hybrid DFT (HSE06) gives a C-on-O substitution (C(O)) in alpha-quartz silicon dioxide (charge +1, spin 1/2, about C1 symmetry, nucleus: O with 2 Si at 1.61 Å, 2.84 Å from the atom with the most spin) (remark: this charge is never the stable one) an isotropic ¹⁷O hyperfine coupling a of -9.52 MHz, an axial ¹⁷O hyperfine coupling b (A∥ = a + 2b) of -3.79 MHz, a quadrupole coupling eQVzz/h of ¹⁷O of -5.29 MHz, a field-gradient asymmetry η of 0.21, a net spin on the atom (in its Voronoi cell) of 0.022 electrons and a net s spin on the atom (in its PAW sphere) of 0.001 electrons.
r2SCAN on HSE06 geometries predicts that an As-on-O substitution (As(O)) in monoclinic hafnia [P2_1/c] (charge 0, spin 1/2, on the O site with 3 Hf at a mean 2.08 Å, about C1 symmetry, nucleus: O with 3 Hf at 2.07 to 2.21 Å, 2.59 Å from the atom with the most spin) (remark: this charge is never the stable one; in a test radical the isotropic part was over 25% off the all-electron value) has an isotropic ¹⁷O hyperfine coupling a of -20.3 MHz and an axial ¹⁷O hyperfine coupling b (A∥ = a + 2b) of -7.83 MHz.